* freestanding HfO2 membrane with (111) faces and 10 cation layers, derived from the polar oIII polymorph (Pca2_1), polar axis along c, clean surfaces: one-shot HSE06 on r2SCAN+rVV10 orbitals and geometries (remark: not checked against measurements; the k-mesh can miss a band edge) ionisation potential at the positive polar surface 3.33 eV, ionisation energy at the polarisation's negative face 7.99 eV, electron affinity χ of the positively poled surface 1.77 eV, depth of the conduction band minimum below the vacuum level of the negative polar face 6.43 eV, calculated energy band gap (counting any surface states) 1.56 eV
* unsupported 8-cation-layer Hf0.5Zr0.5O2 (100) slab cleaved from the tetragonal P42/nmc phase, indices based on a 3.6 × 3.6 × 5.2 Å unit cell, layered Hf/Zr ordering, 1 adsorbed HF per face, 37 Å² surface cell: one-shot HSE06 on r2SCAN+rVV10 orbitals and geometries (remark: this method missed its lab check; it may have no barrier to the lower form; sensitive to the arrangement of H; only metastable; the k-mesh can miss a band edge) ionisation energy from the bulk band edge (mean of both faces) 8.34 eV
* a free-standing (001) film of 2 cation layers cut from tetragonal (P42/nmc) ZrO2, indexed on a 3.6 × 3.6 × 5.2 Å cell, with 2 H2O taken up on each face per 26 Å² cell: r2SCAN+rVV10 (remark: the same calculation in HSE06 missed its lab check; it may have no barrier to the lower form; sensitive to the arrangement of H; only metastable; the k-mesh can miss a band edge) IE from the bulk valence band edge (higher-E_vac face) 6.13 eV, ionization energy from the bulk VBM at the surface with the lower vacuum level 5.51 eV